| compound | space group | method | calculated density [g/cc] | cohesive energy E_c [eV/atom] |
|---|---|---|---|---|
| rhombohedral CsFeC2O6 | No. 148 | DFT (r2SCAN) | 3.65 | 5.42 |